First-principles data

IrO2H in Pnnm, #58
functional: r²SCAN+rVV10
V/N: 8.3 A^3/atom

rubidium hydroxide (RbOH) in Cmc21, #36
functional: r²SCAN
V/N: 15.7 A^3/atom

CrSO4·H2O in C2/c
functional: GGA-PBE
V/N: 11.4 A^3/atom

RbCuFeF6 in P1, #1
functional: r²SCAN
V/N: 15.4 A^3/atom

Ta5WB4 in P4/m, #83
functional: GGA-PBE
V/N: 12.5 A^3/atom

Mn4Ni9Ge3 in Pm-3m, #221
functional: r²SCAN+rVV10
V/N: 11.7 A^3/atom

LiThIrSn in F-43m, #216
functional: r²SCAN
V/N: 20.1 A^3/atom

Cs2TeI6 in Fm-3m
functional: GGA-PBE
V/N: 49.1 A^3/atom

ScHfNi in Fmmm
functional: GGA-PBE
V/N: 18.4 A^3/atom

TaWO2Cl5 in Immm, #71
functional: r²SCAN+rVV10
V/N: 21.6 A^3/atom

Nb2RhB2H in P4/mbm, #127
functional: r²SCAN
V/N: 10.2 A^3/atom

Ni2ZnGa in Fm-3m, no spin
functional: r²SCAN
V/N: 11.7 A^3/atom